{"compound": "Pt₂CuIn", "space_group": "P4/mmm", "system": "(101)-oriented single crystal, current in the (101) plane at 90° to [010], completely diffuse boundary scattering at the surfaces", "method": "r2SCAN + a Boltzmann size-effect model", "remark": "not checked against measurements; its bulk resistivity comes from a calculation that missed its lab check", "thin-film resistivity at 295 K and 5 nm thickness [μΩ cm]": 23.7, "thin-film resistivity at 295 K and 10 nm thickness [μΩ cm]": 15.8, "thin-film resistivity at 295 K and 20 nm thickness [μΩ cm]": 11.5}
{"compound": "the gas-phase dissociative electron attachment e⁻ + TiCl3(OAc) → TiCl3 + OAc⁻", "method": "ωB97M-V//ωB97X-D3(BJ)", "remark": "not checked against measurements", "minimum energy thermochemically required for the reaction at 0 K [eV]": 0.67}
{"compound": "thulium-doped ZrO₂ in the polar Pca2_1 phase, Tm on 18.8% of cation sites with compensating V_O on 4.69% of O sites", "system": "zero stress, single Zr₂₆Tm₆O₆₁ SQS, single domain, axis 1 ∥ long axis, axis 3 ∥ P (fluorite reference)", "method": "DFT-HSE06", "remark": "not checked against measurements; the polar phase is strongly distorted", "piezoelectric coefficient d31 [pm/V]": 1.8, "piezoelectric coefficient d32 [pm/V]": -2.9, "piezoelectric coefficient d15 [pm/V]": 2.4, "piezoelectric coefficient d24 [pm/V]": 7.6}
{"compound": "AlN glass", "system": "one He atom, most stable location in one simulation box, center-to-nearest-atom distance in undisturbed glass: 2.1 Å, shortest contact: He···Al 2.53 Å", "method": "rev-vdW-DF2 on r2SCAN+rVV10 geometries", "remark": "not checked against measurements; a learned potential made the glass; bonds of the glass change", "solution energy E_sol (gas-phase reference, negative = bound) [eV]": 0.39}